Computed values

## the gas-phase dissociative ionization e⁻ + AsOF → AsO⁺ + F + 2 e⁻
r²SCAN-D4//ωB97X-D3(BJ) results
remark: not checked against measurements
thermodynamic threshold (T = 0 K): 13.36 eV

## 2H-AlN, interstitial W atom (W_i)
r²SCAN with HSE06 band edges results
remark: a lower state may be missing; spin-orbit coupling matters here, and is left out; less sure for a partly filled d or f shell; an unsure finite-size correction; the host's gap may be too narrow
transition level ε(+3/+2) measured from the VBM: 2.19 eV
transition level ε(+3/+2) measured down from the CBM: 3.40 eV
transition level ε(+2/+1) measured from the VBM: 3.00 eV
transition level ε(+2/+1) measured down from the CBM: 2.60 eV

## anatase TiO2 with 1 Ti replaced by Mg plus 1 Mg interstitial per 8 f.u., energetically most favorable arrangement found, stress-free cell (P1), referred to ideal anatase axes with a ≤ b, mechanically clamped single-domain response at 0 K
r²SCAN+rVV10 with PBEsol's Born charges and ε∞ results
remark: this method missed its lab check; the cell is polar, so this may be a frozen ferroelectric's response
minimum eigenvalue of the total (electronic + ionic) dielectric tensor: 20.9
middle principal value of the diagonalised static permittivity tensor: 37.6
maximum static dielectric eigenvalue ε_max: 60.0

## reaction Mo(PhEt)2* → Mo(cyclo[C(CHCH3)CHCHCHCHCH])(PhEt)* + H* on Mo(110) precovered with 9.1 H per nm², 1.75 nm² cell, PhEt: ethylbenzene
harmonic transition-state theory on r²SCAN+rVV10//rev-vdW-DF2 results
remark: the same calculation in rev-vdW-DF2 missed its lab check on clean surfaces' barriers; any barrier to entering the layer is left out; may be too fast, as any rise to the separated fragments isn't counted
common logarithm of the reaction probability per surface collision from the gas phase at 300 °C, layer blocking not included: 0.0

## transition state (TS) of the reaction Si(CH3)3(OCH3)(g) + Si(OH)(OSiH3)3(g) → Si(CH3)3(OSi(OSiH3)3)(g) + CH3OH(g), singlet path; second reactant: a molecular model of a lone silanol; surface modeled: silica
ωB97X-D3(BJ) results
H···O separation in the nascent bond: 1.04 Å
BO_Mayer(H–O) of the forming bond: 0.74

## amorphous SiO2 between TiN(001) electrodes with 1.7 more O per nm², O atom (bonded to 2 Si at 1.62 to 1.71 Å with an angle of 96°; 2.5 Å from the defect's centre; 3.8 Å into the amorphous SiO2 from the electrode's outer plane) at interstitial H (2.0 Å into the amorphous SiO2 from the electrode's outer plane) in a stack
r²SCAN ΔSCF results
remark: atoms' shifts narrowly missed their lab check; one small model of the interface; the shift's zero is unsure by a few tenths of an eV
O 1s XPS chemical shift from the mean binding energy 3–5.5 Å from the metal electrode in defect-free amorphous SiO2: -1.27 eV

## the product complex of the gas-phase reaction HfCp2Cl2 + Si(OH)2(OSiH3)2 → Hf(OSi(OH)(OSiH3)2)CpCl2 + CpH, singlet; second reactant: a molecular model of a geminal silanol; surface modeled: silica
PW6B95-D3(BJ)//ωB97X-D3(BJ) results
remark: not checked against measurements
enthalpy change from the free reactants at 298 K: -51.3 kJ mol⁻¹

## EtSH adsorbed on bare Si0.5Ge0.5(100), with buckled dimers (p(2×2)), coverage 0.82 per nm², intact
ωB97M-V//r²SCAN+rVV10 results
remark: the same calculation in r2SCAN+rVV10 missed its lab check; one random arrangement of the alloy
adsorption energy E_ads (negative = exothermic): -1.41 eV

## a 4-atom Al cluster on graphene, lowest form found, unreacted with the surface
r²SCAN+rVV10 results
remark: this method missed its lab check
binding energy per atom relative to isolated adatoms (positive = bound): 0.74 eV
energy cost of splitting off one atom as an isolated adatom: 1.42 eV
energy per atom relative to the bulk metal: 1.99 eV
energy released per atom on forming the adsorbed cluster from free gas-phase atoms (positive if exothermic): 1.75 eV
ΔE of fission into supported clusters of size 2 and 2: 2.48 eV

## AlCl3F* → AlCl3* + F* on the Al-terminated Al3Ti(110) surface
RPBE//rev-vdW-DF2 results
reaction barrier measured from the adsorbed reactant: 0.17 eV

## SiO2 layer on the 4H-SiC(1-100) surface, C atom (bonded to 3 Si at 1.79 Å; 0.0 Å from the defect's centre; 1.2 Å into the 4H-SiC from the interface) at a C dangling bond (backed by three Si) (charge -1; 1.2 Å into the 4H-SiC from the interface) in a stack
DFT-HSE06 results
remark: one small model of the interface
ground-state IAO charge of C: -1.20 e

## reaction of the F⁻ anion with GeF3–OGe(OH)3 (model compound for GeO2) that cleaves the Ge–O linkage in water, 3 additional explicit water molecules, 1 M etchant, associative mechanism
LC-ωPBE-D3(BJ)/SMD//B3LYP-D4 results
remark: this method missed its lab check; no saddle was found, so a constrained structure stands in for it; in ωB97M-V/SMD it lies below a neighboring minimum, so is no barrier from that side
relative Gibbs energy of TS1 (Ge-F formation, 25 °C, separated reactants taken as zero): 17.4 kJ mol⁻¹